At the PET-OMat-S (machine-learned potential) level, MoPt3 [Pmmn] (+1.6% biaxial strain in the (100) plane, other dimensions held) shows a lowest q = 0 optical phonon frequency ν_opt (minus sign if imaginary) of 63.81 1/cm.
At the DFT-HSE06 level, tetragonal PbAl4Co5 [P4/mmm, No. 123] shows a ΔEf of -0.11 eV atom⁻¹.